Within r2SCAN, Y<sub>4</sub>BSe<sub>2</sub>S (space group I-4m2, tetragonal) is found to have a CIELAB lightness L* of 61, an a* (CIELAB colour) of 3, a color parameter b* of 3 and a C*<sub>ab</sub> of 4.
GaRh<sub>4</sub>Y<sub>2</sub>Ge<sub>3</sub> (space group P-4m2, tetragonal) was studied in r2SCAN, where its CIELAB lightness L* equals 76, its a* (CIELAB colour) equals 0.00, its color parameter b* equals 3 and its C*<sub>ab</sub> equals 3.
Within r2SCAN, Ga<sub>3</sub>Ru<sub>4</sub>Zr (space group R-3m, rhombohedral) is found to have a CIELAB lightness L* of 74, an a* (CIELAB colour) of -2, a color parameter b* of 1 and a C*<sub>ab</sub> of 3.
Within r2SCAN, RhGd (space group Pm-3m, cubic) is found to have a CIELAB lightness L* of 71, an a* (CIELAB colour) of 9, a color parameter b* of 1 and a C*<sub>ab</sub> of 9.